DFT results

| Compound | Space group | System | Method | Remark | Result |
|---|---|---|---|---|---|
| wurtzite GaN | P63mc | As on N's site next to As on N's site, charge +1, spin 1/2, about Cs symmetry, nucleus: Ga with 3 N at 1.92 to 1.93 Å and 1 As at 2.29 Å, 2.29 Å from the atom with the most spin, mean of 2 alike | HSE06 | the isotropic part lacks core polarization | isotropic hyperfine parameter a(⁶⁹Ga) -24.8 MHz; axial hyperfine coupling constant b of ⁶⁹Ga (with A∥ = a + 2b) -1.09 MHz |
| MgO | Fm-3m | Re on Mg's site, net spin 1 μB at charge +4 and 2 μB at charge +3 | HSE06 | an unsure charge correction; such values missed their lab check | Franck–Condon relaxation energy in charge state +4 after a vertical transition from charge state +3 1.09 eV; Huang–Rhys S of the final charge state +4 after a vertical transition at the geometry of charge state +3 14; energy of the effective phonon mode at charge +4, 1D configuration coordinate for the +4/+3 transition 76 meV; Franck–Condon relaxation energy in charge state +3 after a vertical transition from charge state +4 1.14 eV; Huang–Rhys S of the final charge state +3 after a vertical transition at the geometry of charge state +4 15; energy of the effective phonon mode at charge +3, 1D configuration coordinate for the +4/+3 transition 73 meV |
| reaction HCl* → Cl* + H* on Ru/Si-terminated CsCl-type RuSi(110) precovered with 6.2 P per nm² | - | 0.97 nm² cell | harmonic transition-state theory on optB88-vdW//rev-vdW-DF2 | the same calculation in rev-vdW-DF2 missed its lab check on clean surfaces' barriers; the surface itself rearranges | lg(k_rev/s⁻¹) at 300 °C, site-normalised, unit coverages 6.2 |
| WC | #187 | decohesion between adjacent (01-12) planes, WC-type structure, with a stepped cut in a cell of 5.79 × 5.82 Å | PBEsol on rescaled r²SCAN geometries | not checked against measurements; may be of another magnetic state | relaxed cleavage energy (sum over both faces, most stable structure found in r2SCAN) 8.49 J m⁻² |
| ZrSiO4 | #141 | Ce_Zr | DD-RSH-CAM | not checked against measurements | spectral width of the emission at T = 300 K (h⁺ capture, initial q = -1) 0.77 eV |
| diffusion of the Ni self-interstitial in bulk Pnma NiSi | - | - | PBEsol | the same calculation in r2SCAN missed its lab check; a path might leave an antisite behind | migration energy 2.02 eV |
| W substituting for Al at the Σ9 (221)[1-10] symmetric tilt grain boundary in CsCl-type NiAl | - | substituting for Al 2.2 Å from the boundary plane, one solute atom per 0.74 nm² | r2SCAN | not checked against measurements | E_seg relative to a substitutional site in bulk NiAl (negative if bound) -0.78 eV |
| amorphous InGaZnO_x (In/Ga/Zn molar ratio 3/1/1) | - | O atom (bonded to 3 In and 1 Zn; 3.96 Å from the defect) at an O vacancy with one H 3.9 Å away (charge +1; as H on metal; the missing O was bonded to 1 In and 3 Zn; the metals nearest to the vacant site are Zn at 2.0 Å, Zn at 2.1 Å, Zn at 2.4 Å, In at 2.5 Å and In at 3.0 Å) | HSE06 on r²SCAN geometries | such values missed their lab check; a learned potential made the glass | electric quadrupole coupling constant C_Q of the O-17 nucleus -2.40 MHz |
| oxygen interstitial in low-density a-InGaZnO4 with a density of 4.75 g cm⁻³ | - | at a site where it rests at charge 0 as a peroxide ion, with O bonded to Ga at 1.90 Å, In at 2.28 Å, and O bonded to Zn at 2.15 Å, In at 2.25 Å, In at 2.26 Å | HISS | a learned potential made the glass; not checked against measurements, and a related check on crystals missed; a single hole may be bound too weakly; one site in one model; includes a lasting rearrangement of the glass; a lower form of another sort isn't counted | effective electron–electron correlation energy U -1.43 eV |
| gas-phase oxidative addition MoHCp(CO)2 + SiH2Cl2 → MoH(SiH2Cl)CpCl(CO)2 | - | - | ωB97M-V//ωB97X-D3(BJ) | this method missed its lab check on activation energies | activation enthalpy ΔH‡ at 298 K for the singlet pathway from isolated reactants -51.2 kJ mol⁻¹ |
| Si(100)-(2×1) with every dimer capped by one NH2 and one H, the NH2 groups aligned on one side of the row | - | Ru atom (in O2Ru; bonded to 2 O, and to 3 Si of the surface) of reacted RuO4 (split into ORu (on Si) and 3 × O (on Si)), coverage 0.85 per nm² | r²SCAN ΔSCF on r²SCAN+rVV10 geometries | its lab check passed, but had no case like this; its calibration, in a metal, may not carry over; other products may be lower; less sure, as electrons probably drifted into a level that the hole pulls down; less sure for a transition metal in a compound | Ru 3d5/2 binding energy (referenced to the vacuum level of the adsorbate-free surface, calibrated to one measured line) 283.68 eV |
| Mo_Ti-doped cubic SrTiO3 (Pm-3m) at 6.25% Ti-site occupancy (1.0×10^21 cm^-3) | - | periodic array of neutral dopants, at the undoped r2SCAN lattice, site symmetry m-3m, no spin-orbit coupling | r2SCAN | not checked against measurements; another form is close in energy, and other methods may prefer it; its carriers are neither clearly free nor bound | computed VBM-referenced mean energy of the in-gap impurity band (IB) for majority spin 2.10 eV; computed in-gap impurity band minimum above the VBM (majority spin) 1.84 eV; computed upper limit of the majority-spin band of impurity gap states above the valence-band maximum (VBM) 2.32 eV; majority-spin in-gap impurity band (IB) filling factor 67 %; Mo-projected weight of the in-gap impurity band (majority spin) 53 %; degree of localisation of the majority-spin in-gap impurity band on the atoms neighbouring Mo 13 % |
| W2N | I41/amd | free-standing 0.79 nm thick (001) film, 12 atomic layers, both faces W-terminated and cut 0.14 Å above the next N layer | RPBE on rescaled r²SCAN geometries | this method missed its lab check on elements' work functions | workfunction ϕ 3.70 eV |
| ordered Hf0.5Zr0.5O2 | #7 | Si_Hf–V_O center, on the O site with 2 Hf + 1 Zr neighbours at a mean 2.11 Å, net spin 0 μB at charge 0 and 1 μB at charge -1, in a metastable form at charge -1 | r2SCAN | it has rearranged away from the named sites; such values missed their lab check | Franck–Condon relaxation energy in charge state 0 after a vertical transition from charge state -1 0.83 eV; Huang–Rhys S of the final charge state 0 after a vertical transition at the geometry of charge state -1 20; energy of the effective phonon mode at charge 0, 1D configuration coordinate for the 0/-1 transition 34 meV; energy of the effective phonon mode at charge -1, 1D configuration coordinate for the 0/-1 transition 32 meV |
| chlorine substituting for oxygen in amorphous indium gallium zinc oxide (In:Ga:Zn = 1:4:1) | - | at an O site originally bonded to Ga at 1.82 Å, Zn at 1.96 Å, In at 2.08 Å | HSE06 | a learned potential made the glass; not checked against measurements; one site in one model | Fermi level, counted upwards from the conduction band minimum, at which the ion takes two electrons and parts into a neutral O vacancy and a distant ion (charge +1) 0.18 eV |
| stibnite Sb2S3 | #62 | H_i | HSE06 | - | dNN(H–S) at q = +1 1.35 Å; dNN(H–Sb) at q = -1 1.74 Å |